First-principles data

[r2SCAN+rVV10] monoclinic TaON(100) covered by Ruddlesden-Popper Ba2ZrS4(001): interfacial work of separation = 1.10 J/m², minimum interfacial distance = 2.55 Å, interface dipole barrier = -1.57 eV
[r2SCAN+rVV10] monoclinic Ta2O5(110) covered by TiO2(110) (P4_2/mnm): interfacial work of separation = 0.827 J/m², minimum interfacial distance = 1.76 Å, interface dipole barrier = -0.141 eV
[r2SCAN+rVV10] Pm-3m YB6(110) on F-43m AlAs(100), fit 2 (remark: this method failed a lab check: work of separation): interfacial work of separation = 1.72 J/m²
[r2SCAN+rVV10] I-42d CuBS2(110) on P63mc CdSe(10-10): interfacial work of separation = 0.379 J/m², minimum interfacial distance = 2.21 Å, interface dipole barrier = 0.271 eV
[r2SCAN+rVV10] Pm-3m ScAl3(100) on P21/m MoTe2(001): interfacial work of separation = 0.846 J/m², minimum interfacial distance = 2.77 Å, contact potential difference (CPD) = -0.910 eV
[r2SCAN+rVV10] cubic InP(110) covered by tetragonal LaCuOS(102): interfacial work of separation = 0.841 J/m², minimum interfacial distance = 2.21 Å, interface dipole barrier = -1.10 eV
[r2SCAN+rVV10] C2/m TaAs2(20-1) on P63/mmc Ru(10-10): interfacial work of separation = 3.92 J/m², minimum interfacial distance = 2.37 Å, contact potential difference (CPD) = 0.339 eV
[r2SCAN+rVV10] cubic AlAs(110) covered by rutile IrO2(100) (remark: this method failed a lab check: work of separation): interfacial work of separation = 2.74 J/m²
[r2SCAN+rVV10] tetragonal SnO2(101) covered by rhombohedral CaPdF6(11-20): interfacial work of separation = 1.45 J/m², minimum interfacial distance = 1.96 Å, interface dipole barrier = -0.434 eV
[r2SCAN+rVV10] rhombohedral Bi2Te2Se(0001) covered by trigonal ZrSe2(0001): interfacial work of separation = 0.251 J/m², minimum interfacial distance = 3.59 Å, interface dipole barrier = 0.220 eV
[r2SCAN+rVV10] R-3m KHoS2(0001) on Immm Rb2PtS2(011): interfacial work of separation = 0.633 J/m², minimum interfacial distance = 2.99 Å, interface dipole barrier = -1.55 eV
[r2SCAN+rVV10] hexagonal AlN(11-20) covered by sulvanite-type Cu3VSe4(110): interfacial work of separation = 0.942 J/m², minimum interfacial distance = 1.91 Å, interface dipole barrier = -0.303 eV